r2SCAN run on CrB-type ZrCu(111) surface finished: surface energy = 1.67 J/m²
r2SCAN+rVV10 run on CaY₃MgInSe₈(102) surface (Pmc2₁) finished: surface energy = 0.72 J/m²
r2SCAN+rVV10 run on Cs₂NaCaH₅(110) surface (I4mm) finished: surface energy = 0.33 J/m²
r2SCAN run on Lu₆Sc₅SiO₁₇N(110) surface (Cm) finished: surface energy = 1.33 J/m²
r2SCAN run on ordered ZnIBr₀.₅Cl₀.₅(130) surface (Cmc2₁) finished: surface energy = 0.10 J/m²
r2SCAN run on SrLa3Cr2Ru2O12 (P1), (112) surface finished: surface energy = 1.45 J/m²
r2SCAN run on Li₆InSn₈Br₂₄(111) surface (C2) (remark: perhaps lowered by a distortion) finished: surface energy = 0.10 J/m²
r2SCAN run on scheelite-type SrZnF₄(112) surface finished: surface energy = 0.57 J/m²
r2SCAN run on BeAl₂SiO₆(011) surface (Cmce) finished: surface energy = 1.63 J/m²
r2SCAN run on behierite (TaBO₄), (101) slab finished: surface energy = 0.98 J/m²
r2SCAN run on Sr2TeS (R-3m), (10-14) surface finished: surface energy = 0.36 J/m²
r2SCAN+rVV10 run on CsRbGdLuO4 (P2/m), (10-1) surface finished: surface energy = 0.68 J/m²
r2SCAN run on SrZnSi(0001) surface (P6₃/mmc) finished: surface energy = 1.02 J/m²
r2SCAN+rVV10 run on CsBiO₂(101̄1) surface (R3̄) finished: surface energy = 0.30 J/m²
r2SCAN+rVV10 run on AcMg₃Sb₃(112̄3) surface (R3̄) finished: surface energy = 0.55 J/m²
r2SCAN run on Ti₂TaN₃(150) surface (Immm) finished: surface energy = 1.74 J/m²